Computed values

We ran GGA-PBEsol on N substituting for C (site 2 of 2) in Hf4GaC3 (P63/mmc) (1 in 18) and found that its N(E) within ~0.4 eV of E_F is 0.206 states/eV per atom.
We ran r²SCAN on the (010) surface of Sc2Pt4AlGe (Amm2) (8.8 Å film) and found that its N(E) within ~0.2 eV of E_F is 0.389 states/eV per atom.
We ran MACE-MPA-0 (machine-learned potential) on scandium palladium germanide (Sc3PdGe3) (C2/m) (remark: without LO-TO splitting) and found that its highest-frequency Γ mode without LO–TO splitting is 250 cm-1.
When the (110) surface of Fe2CoNi (Pmmm) (4.0 Å film) is calculated with EAM (force field), the surface energy γ is 1.65 J/m2.
When Al_Si in iridium platinum silicide (IrPtSi4) (Fddd) (1 in 16) is calculated with BEEF-vdW (remark: doubtful: it includes the strain energy of another functional's geometry), the substitutional energy is -0.69 eV.
We ran HSE on a neutral Ca-on-Sr antisite in Sr2CaMoN4 (Pmn21) (32-atom cell) and found that its mean outward displacement of first-shell atoms from the defect site is -0.102 Å and its maximum change in position of a host atom is 0.163 Å.
When Vac_Ir^{×} in IrNi5 intermetallic (P-62m) (36-atom cell, Ir-rich) is calculated with PET-OMat-S (machine-learned potential), the energy of formation is 1.79 eV.
We ran rev-vdW-DF2 on titanium tin tantalum sulfide (TiSn2TaS8) (P2/m) and found that its calculated band gap E_g is 0.00 eV.
When Vac_Sr^{×} in SrScPO (Pmc2_1) (32-atom cell, from the pure elements) is calculated with MACE-MPA-0 (machine-learned potential), the energy of formation is 3.77 eV.
When YSc2Hf3C6 (C2/m) is calculated with r²SCAN, the calculated band gap E_g is 0.00 eV.
When F_i^{×} in Cd4Hg2SSe5 (R3) (24-atom cell) is calculated with r²SCAN, the maximum change in position of a host atom is 0.312 Å.
We ran HSE on Vac_Ba^{×} (14-fold site) in Ba5Pd2Bi intermetallic (Fmmm) (32-atom cell, from the pure elements) (remark: doubtful: it includes the strain energy of another functional's geometry) and found that its energy of formation is 0.10 eV.
We ran mBEEF on the ordered Hf0.5Ti0.5TaGe(1 0 0) surface (I4mm) (5.7 Å film) and found that its workfunction is 4.08 eV.
When Sn_Mg in Sr2MgAg intermetallic (P4/mmm) (1 in 8) is calculated with GGA-PBEsol, the N(E) within ~0.4 eV of E_F is 0.748 states/eV per atom.
We ran r2SCAN+SOC on Ni2CuAl intermetallic (I4/mmm) and found that its N(E) within ~0.4 eV of E_F is 0.375 states/eV per atom.
When MnPd3Ga2 intermetallic (P4/mmm) is calculated with r²SCAN, the average volume per atom is 14.6 A^3/atom.
When the ordered Mg0.5Hg0.5Se(1 0 0) surface (Pna2_1) (3.7 Å film) is calculated with TM, the E_vac − E_VBM is 5.70 eV.
When the FrLiPo(1 0 0) surface (P4/nmm) (15.4 Å film) is calculated with GGA-PBEsol, the calculated direct gap E_g,dir is 1.347 eV.
When a neutral Rh vacancy (site 1 of 2) in IrRh4Al5 (P4/mmm) (40-atom cell) is calculated with HSE, the N(E) within ~0.4 eV of E_F is 0.185 states/eV per atom.
When Ge_Pt^{×} (site 3 of 3) in platinum nickel germanide (Pt5NiGe3) (Cm) (27-atom cell, from the pure elements) is calculated with mBEEF (remark: doubtful: it includes the strain energy of another functional's geometry), the energy of formation is 1.49 eV.
When H substituting for O (3-fold site) in orthorhombic CuGeO3 (Pmma) (1 in 18) is calculated with GAM (remark: not the ground state), the net spin magnetisation per cell is 5 μ_B and the highest spin magnetic moment among all atomic sites is 0.587 μ_B.
We ran HSE on a (11-20) slab of lanthanum iridium arsenide (LaIrAs2) (about 10 Å thick (on the ordered crystal's own axes)) and found that its N(E) within ~0.2 eV of E_F is 0.303 states/eV per atom.
When Vac_Ge^{×} (site 1 of 5) in SnGe5Se3Te3 (Cm) (36-atom cell, from the pure elements) is calculated with GGA-PBEsol, the energy of formation is 0.46 eV.
When SnGe4Si7 (P3m1) is calculated with B1WC (remark: doubtful), the calculated maximum gap around the Fermi energy is 0.542 eV and the calculated E_LUMO − E_HOMO is 0.542 eV.